Calculated properties

DD-PBE0 on HSE06 geometries gives H at an interstitial site next to Nb incorporated on the Zr sublattice in monoclinic O$_{2}$Zr (P2$_{1}$/c) (charge -1, spin 1/2, about C1 symmetry, nucleus: O with 3 Zr at 2.15 to 2.20 Å, 1 H at 2.26 Å and 1 Nb at 2.26 Å, 2.26 Å from the atom with the most spin) (remark: the sign means little, as η is near 1) a ¹⁷O quadrupolar coupling constant C$_{Q}$ of 0.92 MHz.
hybrid DFT (HSE06) gives Co on Al's site in α-Al2O3 (R-3c) (charge -2, spin 1, about C3 symmetry, nucleus: O with 4 Al at 1.81 to 2.08 Å, 4.23 Å from the atom with the most spin, mean of 3 alike) (remark: the sign means little, as η is near 1) a ¹⁷O quadrupolar coupling constant C$_{Q}$ of 2.20 MHz and an asymmetry parameter η of 0.91.
r²SCAN on HSE06 geometries predicts that Nb incorporated on the Hf sublattice next to Ca incorporated on the Hf sublattice in baddeleyite-type HfO$_{2}$ (charge 0, spin 1/2, about C1 symmetry, nucleus: O with 3 Hf at 2.04 to 2.16 Å, 2.61 Å from the atom with the most spin) (remark: this charge is never the stable one) has a ¹⁷O quadrupolar coupling constant C$_{Q}$ of -1.97 MHz and an integrated spin magnetization in the atom's Voronoi volume of 0.118 electrons.
PBEsol on HSE06 geometries gives K on Ga's site in beta-Ga2O3 (C2/m) (charge +1, spin 3/2, on the Ga site with 4 O at a mean 1.84 Å, about C1 symmetry, nucleus: O with 2 Ga at 1.86 to 1.88 Å and 1 K at 2.31 Å, 3.84 Å from the atom with the most spin) (remark: a lower, rearranged state exists; the sign means little, as η is near 1) a ¹⁷O quadrupolar coupling constant C$_{Q}$ of 9.63 MHz.
r²SCAN on HSE06 geometries predicts that Al on Hf's site next to Ti on Hf's site in HfZrO4 (Pc) (polar orthorhombic phase, Hf and Zr in alternate (001) planes, charge 0, spin 1/2, about C1 symmetry, nucleus: O with 1 Al at 2.02 Å, 1 Hf at 2.05 Å, 1 Zr at 2.19 Å and 1 O at 2.26 Å, 2.26 Å from the atom with the most spin) (remark: a lower, rearranged state exists) has a ¹⁷O quadrupolar coupling constant C$_{Q}$ of -2.93 MHz and an integrated spin magnetization in the atom's Voronoi volume of 0.249 electrons.
r²SCAN on HSE06 geometries predicts that Zn incorporated on the Y sublattice in cubic O$_{3}$Y$_{2}$ (charge -2, spin 1/2, on the Y site with 6 O at a mean 2.28 Å, about C1 symmetry, nucleus: O with 1 Zn at 2.00 Å and 3 Y at 2.24 to 2.29 Å, 2.0 Å from the atom with the most spin) (remark: this charge is never the stable one) has a ¹⁷O quadrupolar coupling constant C$_{Q}$ of -2.54 MHz and an integrated spin magnetization in the atom's Voronoi volume of 0.051 electrons.